Simulation summary

At the r2SCAN level, Na<sub>3</sub>Sb(BO<sub>3</sub>)(PO<sub>4</sub>) (P2<sub>1</sub>/m) shows an average partial charge on sodium by Bader partitioning of 0.90 e, an average partial charge on antimony by Bader partitioning of 2.01 e, an average partial charge on boron by Bader partitioning of 2.39 e, an average partial charge on phosphorus by Bader partitioning of 3.86 e and an average partial charge on oxygen by Bader partitioning of -1.56 e.